Simulation summary

Task: estimate the DFT (r2SCAN) result for BeLa2Sb2S (P-6m2, no. 187).
Answer: mean electron mass 0.58 m_e